Computed values

reaction Hf(SH)<sub>4</sub>(g) → Hf(SH)<sub>3</sub>(g) + SH(g) / B2GP-PLYP-D3(BJ)//ωB97X-D3(BJ) (remark: not checked against measurements) / bond dissociation energy at 0 K 4.22 eV
SiClI<sub>2</sub> + H channel of gas-phase SiHClI<sub>2</sub> dissociation / ωB97M-V//ωB97X-D3(BJ) (remark: not checked against measurements) / bond dissociation energy at 0 K 3.66 eV
TeF + H channel of gas-phase TeHF dissociation / PBE0-D3(BJ)//ωB97X-D3(BJ) (remark: not checked against measurements) / bond dissociation energy at 0 K 2.56 eV
gas-phase dissociation CH3CO → CH2=C=O + H, parent molecule: acetyl radical / ωB97M-V//ωB97X-D3(BJ) (remark: not checked against measurements) / bond dissociation energy at 0 K 1.76 eV
NbCl<sub>3</sub> + Cl channel of gas-phase NbCl<sub>4</sub> dissociation / CCSD(T)//ωB97X-D3(BJ) (remark: not checked against measurements) / bond dissociation energy at 0 K 4.09 eV
the gas-phase dissociation SO2F2 → SOF2 + O / r²SCAN-D4//ωB97X-D3(BJ) (remark: not checked against measurements) / bond dissociation energy at 0 K 4.30 eV
reaction CO(OH)<sub>2</sub>(g) → HOCO(g) + OH(g), parent molecule: carbonic acid / r²SCAN-D4//ωB97X-D3(BJ) (remark: not checked against measurements) / bond dissociation energy at 0 K 4.64 eV
gas-phase dissociation GaH2(OtBu) → GaH(OtBu) + H / B2GP-PLYP-D3(BJ)//ωB97X-D3(BJ) (remark: not checked against measurements) / bond dissociation energy at 0 K 3.26 eV
the gas-phase dissociation HfCl(OMe)3 → Hf(OMe)3 + Cl / PBE0-D3(BJ)//ωB97X-D3(BJ) (remark: not checked against measurements) / bond dissociation energy at 0 K 5.34 eV
the gas-phase dissociation CrO2H(OiPr) → CrO2(OiPr) + H / PBE0-D3(BJ)//ωB97X-D3(BJ) (remark: not checked against measurements; the double hybrid and the other functionals disagree) / bond dissociation energy at 0 K 2.12 eV
the gas-phase dissociation CrS3 → CrS2 + S / B2GP-PLYP-D3(BJ)//ωB97X-D3(BJ) (remark: not checked against measurements; an electronic state is unsure) / bond dissociation energy at 0 K 3.75 eV
reaction SbH<sub>2</sub>(SiH<sub>3</sub>)(g) → SbH<sub>2</sub>(g) + SiH<sub>3</sub>(g) / ωB97M-V//ωB97X-D3(BJ) (remark: not checked against measurements) / bond dissociation energy at 0 K 2.46 eV